a single Ru adatom at an A step (with a square microfacet) of Au(111); transition-state theory on PBEsol with r2SCAN+rVV10's prefactor (remark: the same calculation in r2SCAN+rVV10 missed its lab check on barriers; the adatom is metastable, as it's lower once it enters or rearranges the surface); on-terrace surface-diffusion hopping rate per path at 25 °C 5.7e+09 s⁻¹; on-terrace surface-diffusion hopping rate per path at 100 °C 1.9e+10 s⁻¹; on-terrace surface-diffusion hopping rate per path at 250 °C 7.5e+10 s⁻¹